crystal; space group; system; theory; remark; result
CrTe2; No. 205; -; MACE-MPA-0 (machine-learned potential); doubtful: it includes the strain energy of another functional's geometry; ΔE vs. 1T structure 46.21 meV per atom
SnSe2; P63/mmc; -; PBE+D3; doubtful: it includes the strain energy of another functional's geometry; ΔE vs. 1T structure 210.7 meV per atom
HfS2; No. 205; -; DFT (PBE); doubtful: it includes the strain energy of another functional's geometry; ΔE vs. 1T structure 262.0 meV per atom
SnS2; P63/mmc; -; PBE+D3(BJ); -; ΔE vs. 1T structure 277.5 meV per atom
ZrTe2; Pa-3; -; DFT-LDA; -; "ΔE vs. 1T structure 306.2 meV per atom; polycrystalline shear modulus in the Voigt-Reuss-Hill approximation 21.34 GPa; polycrystalline Young's modulus (Hill) 58.42 GPa; Poisson's ratio (Voigt–Reuss–Hill average) 0.369; v_L (polycrystal) 3.935 km s⁻¹; shear sound speed (polycrystalline) 1.794 km s⁻¹"
HfSe2; P63/mmc; -; DFT-LDA; doubtful: it includes the strain energy of another functional's geometry; ΔE vs. 1T structure 171.9 meV per atom
CrS2; No. 227; started as R-3m; SevenNet-l3i5 (machine-learned potential); doubtful: it includes the strain energy of another functional's geometry; ΔE vs. 1T structure 2.36 meV per atom